DFT results

We ran rev-vdW-DF2 on the band of the skeletal bend at N bonded to two C and Hf (mixed with the skeletal bend at Hf bonded to three N and two O; the 2nd highest in wavenumber of 3 such; 2 modes per cell) at the reacting site after the step O-H* + Hf(NEt2)4 → O-Hf(NEt2)3* + HNEt2 on low-cristobalite SiO2(101) (single-silanol coverage: 4.9 nm⁻²) (cell area 1.6 nm²) (remark: not checked against measurements; the product may have lower forms; less sure, as it couples to atoms that were held) and found that its out-of-plane IR intensity per cell is 16 km/mol.